Computed values

* NaGeP [P6_3mc]: HISS electron effective mass 0.28 electron masses
* KAg2VO4 [I-42m]: r²SCAN electron effective mass 1.18 electron masses
* CaZnO2 [P3121]: r²SCAN electron effective mass 0.40 electron masses
* Ba2ScBiO2Te3 [Cm]: vdW-DF2 electron effective mass 0.89 electron masses
* ordered OsSbTe0.75S0.25 [P1]: r²SCAN (remark: doubtful) electron effective mass 0.61 electron masses
* AlInGa4SeS5 [Cm]: r2SCAN+D3(BJ) (remark: doubtful) electron effective mass 0.23 electron masses
* ordered GaTe0.5Se0.5 [P6_3mc], 2D sheet, 1 monolayer: HSE06+D3 electron effective mass 0.16 electron masses
* Ge2ZrF8 [C2/m], 2D sheet, N = 2 layers: HISS (remark: doubtful) electron effective mass 3.32 electron masses
* AgBiF4 [I4_1md]: HISS+SOC electron effective mass 1.39 electron masses
* K2NiTe2 [C2/m]: GGA-PBEsol (remark: doubtful: the gap is so narrow that the bands may be inverted) electron effective mass 0.47 electron masses
* NaScAsPO7 [P1]: HSE06 electron effective mass 0.67 electron masses
* LaInZnTeSe2 [Pm]: AM05 electron effective mass 0.29 electron masses